First-principles data

Cu2MgSnS4 (space group P-42m)
functional: AMSET without the carriers' screening of phonons (r²SCAN's bands fitted to HSE06's, with spin-orbit coupling)
μe (AMSET, 600 K): 117 cm²/Vs
maximum n-type power factor at 600 K (AMSET): 13.9 μW/(cm K²)
AMSET thermopower at n = 10¹⁹ cm⁻³ and T = 600 K: -271 μV/K
ZT at optimal n-type doping (T = 600 K, assumed κL): 0.56
AMSET-calculated n-type mobility at 600 K along the axis with the second-highest mobility: 117 cm²/Vs
Fröhlich scattering rate for electrons in the pristine material at 600 K: 46.0 per ps

ScInS3 (space group I4_1/amd), temperature: 600, bands: hse06, carriers: electrons, doping: 19
functional: AMSET without the carriers' screening of phonons (r²SCAN's bands fitted to HSE06's, with spin-orbit coupling)
μe (AMSET, 600 K): 12 cm²/Vs
AMSET-calculated n-type mobility at 600 K along the axis with the second-highest mobility: 17 cm²/Vs
fraction of electron scattering due to polar phonons in the pure crystal at 600 K: 100 %
Fröhlich scattering rate for electrons in the pristine material at 600 K: 215.6 per ps
μe (n = 10¹⁹ cm⁻³, 600 K, AMSET): 10 cm²/Vs
electron conductivity σn at 600 K (10¹⁹ electrons/cm³, AMSET): 16 S/cm